According to r2SCAN+rVV10, a stack of two WSSe monolayers with opposing dipoles (Se-W-S/S-W-Se) in the AbA BcB arrangement (under a vertical pressure of 8 GPa, sites lettered from the bottom, anions in capitals) (remark: not checked against measurements) has an interlayer charge transfer (electrons moved from the lower to the upper layer) of 6.27 ×10¹² cm⁻².